Computed values

## Y on the Hf sublattice paired with a missing O atom at the 180° ferroelectric domain wall on (100) in polar orthorhombic (Pca2₁) Hf₀.₅Zr₀.₅O₂, tetragonal pattern: kept, polar layers: in register, cation order: alternating planes along c, defect charge: +1, positions in nonpolar parent cell: (0, 0, 0) and (0.25, -0.25, -0.25), O site coordination: 3, wall area per defect: 51 Å²
r2SCAN on r2SCAN+rVV10 geometries results
remark: not checked against measurements; uncorrected for its images' field, which can attract the wall
absolute domain-to-domain energy difference of the defect: 0.225 eV

## amorphous In-Ga-Zn oxide (In:Ga:Zn = 1:3:2), mean spectrum of 8 random O atoms, defect-free, quenched sample 2, 1 eV broadening, energy scale calibrated to ZnO's measured peak
r2SCAN with half a core hole results
remark: not checked against measurements; a learned potential made the glass
σ_abs at the only O K-edge peak: 1.08 Mb

## reaction cyclo[CH(Si)CHCHCHCH]* → (Cp)* + Si* on Sc/Si-terminated ScSi(010) (axes c < a < b)
harmonic transition-state theory on rev-vdW-DF2 results
remark: this method missed its lab check on barriers; the program warned about an electronic state; the saddle has no imaginary mode on a rigid slab
log10 of the site-normalized backward rate constant in s⁻¹ at unit coverages, 300 °C: -1.3

## Ir(111)-(2×2) with 0.25 ML of O in fcc sites, Cl atom (bonded to Ir of the surface) of reacted Cl2 (split into 2 × Cl (on Ir)), adsorbate coverage of 0.98 per nm²
r2SCAN on r2SCAN+rVV10 geometries results
remark: other products may be lower
Bader atomic charge q(Cl) in the electronic ground state: -0.38 e
atoms-in-molecules (AIM) charge on Cl with the core vacancy present and its charge counted: 0.07 e
adsorbate's uptake of Bader electrons in response to core ionisation (overstates the charge transfer): 0.59

## clean TiN(100) surface, F atom (bonded to Ti of the surface; one of 3 alike) of reacted NF3 (split into N (on N and Ti) and 3 × F (on Ti)), adsorbate coverage of 0.86 per nm²
PBEsol ΔSCF on r2SCAN+rVV10 geometries results
remark: not checked against measurements; other products may be lower
ΔBE(F 1s) vs. F bonded to N in NF₃(g) (adsorbate-free surface work function Φ added): -7.96 eV

## gaseous SF2, name: sulfur difluoride
PBE0-D3(BJ)//ωB97X-D3(BJ) results
first adiabatic ionization energy: 9.88 eV

## H₃O⁺-assisted hydrolysis of Si(OH)₃–OSi(OH)₃ (a cluster mimicking SiO₂) at the Si–O bond in water, 3 extra explicit H2O, [etchant] = 1 M, associative pathway
LC-ωPBE-D3(BJ)/SMD//B3LYP-D4 results
remark: this method missed its lab check; probably too high, as the hydronium must stay beside the bond
activation free energy at 25 °C (largest rise from the reactants or any earlier minimum): 90.8 kJ/mol
base-10 logarithm of the per-bond Eyring rate in s⁻¹ at 25 °C and an etchant concentration of 1 mol L⁻¹: -3.1

## polar Pca2₁ ZrO₂ containing Ba on 3.12% of cation sites together with compensating O-site vacancies on 1.56% of O sites, (111) film, in-plane biaxial strain -2%, a single quasi-random Zr₃₁BaO₆₃ configuration
r2SCAN+rVV10 results
density (ρ): 6.176 g/cm^3
effective polar vibrational mode frequency: 312 cm-1

## monoclinic ZrO₂ (No. 14), Re atom occupying a Zr lattice site, lowest formation energy configuration for each q
HSE06 results
remark: the supercell may bias an open shell's anisotropy; not checked against measurements
dΔE_f/dε for (001) in-plane biaxial strain (positive in tension), q = +2, εF = 0 at the VBM: 176 meV/%
strain derivative of the defect formation energy under uniaxial tension along [100], charge state +2, Fermi level at the VBM: 96 meV/%

## copper cluster containing 4 atoms on alpha-cristobalite SiO₂(101), single silanol density 4.9 per nm², most favorable adsorption geometry found, cluster unreacted with the surface
HSE06+D3(BJ)//r2SCAN+rVV10 results
remark: the same calculation in r2SCAN+rVV10 missed its lab check; the flat form isn't level
per-atom dissociation energy of the supported cluster into isolated adatoms: 1.30 eV
Eb = (E_slab + n E_atom − E_cluster/slab)/n: 1.72 eV
binding energy relative to separate adsorbed clusters of 2 and 2 atoms (positive if bound): 0.75 eV

## thallium interstitial in hydrogenated silicon nitride glass (SiN:H), 20 at.% hydrogen, charge state q = +2, electron chemical potential at midgap, average over the cells' most stable sites
PBEsol on r2SCAN geometries results
remark: not checked against measurements; the glass is a bond-switching model; charge or spin leaves the guest in some cells; the guest binds to a flaw of the glass in some cells
incorporation energy with respect to bulk Tl: 3.09 eV
dissolution energy with respect to a free Tl atom: 0.70 eV

## clean (110) surface of molybdenum, benzoic acid adsorbed, 1.12 nm² surface unit cell, gas-phase pressure of 10 Pa
transition-state theory on optB88-vdW//r2SCAN+rVV10 results
remark: not checked against measurements
log10 of the equilibrium fractional coverage of the molecular (non-dissociated) precursor state at 250 °C, ignoring its reactions: 0.0

## one Na atom on a substrate-free 1H-MoS₂ single layer with an isolated S vacancy in the upper atomic plane of S, adsorption from the upper side, 80 sheet atoms per supercell
HSE06+rVV10 on r2SCAN+rVV10 geometries results
energy of the highest occupied state referenced to the atom-side vacuum level: -5.30 eV
lowest unoccupied level relative to vacuum on the atom side: -4.14 eV

## AlN(10-10), with one F on each top Al and one H on each top N, after adsorbing 1.1 HF per nm², surface unit cell of 0.93 nm²
r2SCAN+rVV10 results
remark: from a provisional projection
arithmetic mean of the F-H ICOHP over added F atoms bonded to 1 H: -9.37 eV
average F–H ICOBI of added F atoms coordinated to 1 H: 0.67

## Si(100)-(2×1), with one Cl on each dimer atom, etch step (*Si)2(*SiCl)Si• + C2F6(g) → (*Si)2(*SiCl)SiF + CF3(CF2)(g) (the dangling bond taking F from C2F6), 1.18 nm² cell
transition-state theory on RPBE//r2SCAN+rVV10 results
remark: r2SCAN+rVV10 missed its lab check on barriers; semilocal DFT tends to lower or remove radicals' barriers
log10(rate/s⁻¹) per free site, from the gas at 1 Torr and 25 °C: -17.3
log10(rate/s⁻¹) per free site, from the gas at 1 Torr and 250 °C: -8.8
log10(rate/s⁻¹) per free site, from the gas at 1 Torr and 600 °C: -4.1

## interstitial F in amorphous In-Ga-Zn oxide (In:Ga:Zn = 3:1:2), at a site where it rests at charge -1 as a fluoride ion, with F bonded to Ga at 2.06 Å, In at 2.07 Å, Zn at 2.35 Å, Fermi level at the conduction band minimum, against ½F2
HSE06 results
remark: a learned potential made the glass; not checked against measurements; one site in one model
E_f (q = -1): -2.75 eV

## interstitially incorporated Be in amorphous SiO₂, charge state q = +2, electron chemical potential at midgap, average over the cells' most stable sites
DD-PBE0 on r2SCAN geometries results
remark: not checked against measurements; a learned potential made the glass
dissolution energy with respect to a free Be atom: -3.83 eV

## initially clean anatase TiO₂(101) after substitution of 2.6 O atoms per nm², each by 2 F, removal of one surface atom as TiF4(g), surface unit cell of 1.16 nm²
RPBE//r2SCAN+rVV10 results
remark: not checked against measurements; an upper bound
E_rem, lowest value among the sites found, any ligands sourced from the surface: 1.22 eV

## polar o-phase (Pca21) Hf₀.₅Zr₀.₅O₂ (111) film with 2 layers of metal ions and vacuum on both sides, polar c axis, alternating Hf/Zr planes, (1×2) surface cell, 1 O²⁻ added to the positive face and as many removed from the negative face per 91 Å²
r2SCAN+rVV10 results
remark: not checked against measurements
parent-crystal ΔE vs. bulk monoclinic (P21/c): 38.7 meV per cation

## TiAl (No. 123), indices refer to the four-atom unit cell
RPBE on rescaled r2SCAN geometries results
remark: not checked against measurements
bulk Sharvin conductance per unit area in the [110] direction at 300 K: 0.842 ×10¹⁵ S/m²

## the reaction N2* → 2 N* on Ni-terminated δ-Ni2Si(100) (axes b < a < c)
RPBE//rev-vdW-DF2 results
remark: a much lower path may exist
ETS − EIS, with the adsorbed reactant as initial state: 3.07 eV
energy of the activated complex relative to the reactant in the gas phase: 2.52 eV

## Cu₂O(100) with 5.6 bridging OH/nm² (model of native copper oxide), reaction O-H* + HfCp(OMe)3 → O-Hf(C5H5)(OMe)2* + MeOH (HfCp(OMe)3 = (cyclopentadienyl)trimethoxohafnium), 1.43 nm² surface unit cell, gas-phase pressure of 10 Pa
transition-state theory on r2SCAN+rVV10 results
remark: not checked against measurements
Ea for desorption of the gaseous product (Arrhenius, 250 °C): 0.57 eV
log10(A_des / s⁻¹) for the gaseous product at 250 °C: 17.8
lg(k_des/s⁻¹) for gaseous product desorption, T = 250 °C: 12.4

## amorphous HfO₂ with a surface OH density of 6.7 nm⁻², C atom (bonded to O and 2 C, and to O of the surface) of intact adsorbed acetone, adsorbate coverage of 0.84 per nm²
r2SCAN on r2SCAN+rVV10 geometries results
remark: one small patch, and a learned potential made the glass; a bond of the surface opens
Bader atomic charge q(C) in the electronic ground state: 0.98 e
atoms-in-molecules (AIM) charge on C with the core vacancy present and its charge counted: -0.10 e
adsorbate's uptake of Bader electrons in response to core ionisation (overstates the charge transfer): 0.61

## Ta₃N₅ (No. 63), Sn atom occupying a Ta lattice site, 8f position, CN = 6 (N), average neighbour distance 2.09 Å
DD-RSH-CAM results
remark: this method missed its lab check
maximum stable charge state, q_max: 3 e
lowest stable net charge: -1 e

## Rh/1H-WS₂ free-standing monolayer with one S2 double vacancy, both S atoms of a column removed (one Rh atom), landing site, 79 atoms in the sheet supercell
r2SCAN+rVV10 results
energy of the highest occupied state referenced to the atom-side vacuum level: -5.47 eV
lowest unoccupied level relative to vacuum on the atom side: -4.79 eV

## polar Pca2₁ Hf₀.₅Zr₀.₅O₂ containing Yb on 12.5% of cation sites together with compensating O-site vacancies on 3.12% of O sites, zero external stress, one Hf₁₄Zr₁₄Yb₄O₆₂ SQS supercell, one domain, index 1 for the long axis and 3 for the polar axis, pointing along P relative to fluorite
LDA results
remark: not checked against measurements
elastic stiffness coefficient c11 (Voigt notation): 356 GPa
elastic stiffness coefficient c22 (Voigt notation): 398 GPa
elastic stiffness coefficient c33 (Voigt notation): 401 GPa
elastic stiffness coefficient c23 (Voigt notation): 143 GPa
elastic stiffness coefficient c13 (Voigt notation): 133 GPa
elastic stiffness coefficient c12 (Voigt notation): 161 GPa

## pristine (111) facet of Au, ordered monolayer of the thiol C18H38S (R-SH → RS* + ½ H2, R = octadecyl), Γ = 5.49 molecules nm⁻², 2/cell
rev-vdW-DF2 results
remark: without the metal adatoms that real thiolates bind; without the herringbone reconstruction
number of gauche defects in the chains: 0 per cell
mean molecule–substrate bond count: 2 per molecule
average S–Au bond length (molecule–surface): 2.50 Å

## gaseous MoO(OMe)2, name: dimethoxooxomolybdenum
ωB97X-D3(BJ) results
remark: a ground state's spin is unsure
shortest distance from the central molybdenum atom to a ligand oxygen atom: 1.661 Å
maximum centre-to-ligand Mo–O distance: 1.826 Å
smallest oxygen–molybdenum–oxygen angle: 116 °
largest O–Mo–O bond angle: 128 °

## wurtzite AlN with Sc on 33.3% of the cation sites, with the dopants confined to every second basal plane, stress-free, Al32Sc16N48 cell
HSE06 results
longitudinal bulk acoustic wave velocity along the c axis, open circuit: 9.06 km/s

## amorphous In-Ga-Zn oxide (In:Ga:Zn = 1:2:1), In atom (bonded to 6 O at 2.11 to 2.37 Å), defect-free, quenched sample 4
LAK on r2SCAN geometries results
remark: such values missed their lab check, which had only other elements; a learned potential made the glass
¹¹⁵In NMR quadrupolar coupling parameter C_Q: 119 MHz

## bond scission in cyclo[C(CH(CH₃)₂)CH₂CH₂CH(CH₃)CH₂CH₂]* that forms cyclo[C(CH(CH₃)₂)CH₂CH₂CH(CH₃)CH₂CH]* and an adatom of H on Ru(0001)
optB88-vdW//rev-vdW-DF2 results
remark: not checked against measurements
energy of reaction with all species adsorbed separately: -0.64 eV

## dissociative (e,2e) ionization of gas-phase Zn(GeH₃)Cl to GeH₃⁺ and neutral ZnCl
r2SCAN-D4//ωB97X-D3(BJ) results
remark: not checked against measurements
thermochemical threshold at 0 K: 11.04 eV